Computed values

HSE gives a Wᵢ center in aluminium nitride (chemical potentials referenced to the elemental phases) (remark: a lower state may be missing; the guest may have taken a host atom's site; a hybrid suits this metal reservoir poorly; not checked against measurements) a formation energy with Fermi level at valence band top (charge +4) of 1.53 eV.